{"formula": "TaMnCo2", "sg": "P4/mmm", "case": "spins up-up-down", "xc": "BLYP", "magnetic moment [μB per atom]": 0.17}
{"formula": "C₂₈H₁₆N₂", "sg": "C2/c", "case": "pressure: 1.5 GPa", "xc": "HSE06+D3(BJ)", "calculated band gap [eV]": 2.08}
{"formula": "Co-Pt-Ni compound CoPt₂Ni₃", "sg": "Pmmm", "case": "pressure: 4 GPa", "xc": "TM", "calculated band gap [eV]": 0.00}
{"formula": "Mg2Pt9Ru", "sg": "P4/mmm", "xc": "hybrid DFT (HSE06)", "elastic constant C33 [GPa]": 326.7, "elastic constant C44 [GPa]": 104.1, "Poisson's ratio (Hill average)": 0.325, "longitudinal speed of sound in a polycrystal [km/s]": 4.475, "transverse speed of sound in a polycrystal [km/s]": 2.277, "elastic Debye temperature [K]": 308.5}
{"formula": "CrMo3", "sg": "Fm-3m", "case": "at 5 GPa", "xc": "optB88-vdW", "volume [Å³ per atom]": 14.6}
{"formula": "Bi2O2Te", "sg": "I4/mmm", "xc": "N12", "density of states within about 0.4 eV of the Fermi level [states/eV per atom]": 0.071}
{"formula": "Ti₃NiTe₆ (titanium nickel telluride)", "sg": "R3̄", "xc": "hybrid DFT (HSE06)", "remark": "without LO-TO splitting", "highest zone-center phonon [cm⁻¹]": 278}
{"formula": "Ge₄Sn₄S₂Te₅Se", "sg": "P2/m", "case": "biaxially strained by +1.5% in the (001) plane", "xc": "DFT (LDA)", "calculated band gap [eV]": 0.00}
{"formula": "CaCuOTe", "sg": "P4/nmm", "xc": "DFT (r2SCAN)", "formation energy [eV per atom]": -1.26}
{"formula": "Pd-Au-Cu compound Pd₆AuCu", "sg": "P4/mmm", "xc": "hybrid DFT (HSE06)", "remark": "doubtful", "density of states within about 0.2 eV of the Fermi level [states/eV per atom]": 0.754}
{"formula": "YOBr", "sg": "P4/nmm", "xc": "M05", "calculated smallest direct gap [eV]": 6.982}
{"formula": "Ni-Ag compound Ni₇Ag", "sg": "Fm3̄m", "xc": "r2SCAN+rVV10", "formation energy [eV per atom]": 0.18}
{"formula": "Cu₂Cd₂SSe₃", "sg": "Cmmm", "xc": "hybrid DFT (HSE06)", "density of states within about 0.2 eV of the Fermi level [states/eV per atom]": 0.343}
{"formula": "InAl₄BP₆", "sg": "Cm", "xc": "rMS-RPBEl", "onset of strong absorption (10 per μm) [eV]": 3.236, "reflectance at 589 nm [%]": 28.05, "refractive index at 589 nm": 3.251, "extinction coefficient at 589 nm": 0.041, "refractive index at 193 nm": 1.536, "extinction coefficient at 193 nm": 2.869}
{"formula": "Mo₃CAs", "sg": "Cmcm", "case": "biaxially strained by +1.5% in the (001) plane", "xc": "MACE-MPA-0 (machine-learned potential)", "energy relative to the unstrained cell [meV/atom]": 4.948, "mean in-plane stress, positive in tension [GPa]": 3.859}
{"formula": "Ti-Ga compound TiGa₂", "sg": "Cmmm", "xc": "DFT (r2SCAN)", "density of states within about 0.2 eV of the Fermi level [states/eV per atom]": 0.379}